r²SCAN+rVV10 with HSE06 band edges predicts that tetragonal SnO2 (100) covered by rhombohedral TlBiS2 (10-11) has a valence offset (film less substrate) of 2.96 eV.
r²SCAN+rVV10 gives α2-Ti3Al (20-21) deposited on orthorhombic RuAs2 (010) a shortest distance across of 2.42 Å and an interface dipole of -0.90 eV.
r²SCAN with HSE06 band edges gives Mo3Ge on top of ZnO (10-10) (remark: this method failed its lab check) an electron barrier of -0.02 eV and a hole barrier of 2.52 eV.
r²SCAN gives Pt/GaAs junction, Pt(001) on GaAs(001), with Sn_Ga at the interface (at a coverage of 1.56 × 10¹⁴ atoms cm⁻²) (remark: a lone dopant may differ; an idealized interface; this method failed its lab check on Si and Ge) an electron barrier of 0.72 eV and a hole barrier of 0.24 eV.